Computed values

hybrid DFT (HSE06) predicts that a Ni dopant on a Cu site in chalcopyrite copper aluminium diselenide [I-42d, #122] (1/16 substitution) has an a of 5.645 angstrom, a cell length c of 11.01 angstrom, a doped-site bond distance d_avg, averaged over the 4 nearest neighbours of 2.440 angstrom and a change in average atomic volume of 0.012 %. DFT (PBEsol) gives the Al1 Ge1 Sc1(100) surface [Cmcm, #63] (film thickness 9.8 Å) a vacuum work function of 3.98 eV. hybrid DFT (HSE06) gives Cs1 S2 Sc1 [P63/mmc, #194] an a of 3.879 angstrom and a cell length c of 15.84 angstrom. DFT (PBEsol) gives Al1 O1 Zr6 [R-3, #148] (remark: without LO-TO splitting) a highest phonon wavenumber at q = 0 (without LO–TO splitting) of 461 cm⁻¹.